Computed values

triclinic As2CuMg2O8 (space group P-1), neutral Cu-on-As antisite defect, 26 atoms per supercell; mTASK; total spin moment per cell 4 Bohr magnetons; highest spin magnetic moment among all atomic sites 1.016 Bohr magnetons
cubic CoMo3 (space group Pm-3n); PBEsol+DMFT; largest long-lived d-shell local moment in the paramagnetic state 0.567 Bohr magnetons; maximum short-time (τ = 0) d-shell moment 1.768 Bohr magnetons; ratio of the quasiparticle effective mass to the band mass 1.459